{"formula": "Li2CdSiTe2Se2", "sg": "C2, no. 5", "xc": "r2SCAN0", "energy relative to the composition-weighted average of Li2CdSiSe4 and Li2CdSiTe4 in their I-42m forms [meV atom⁻¹]": 6.678}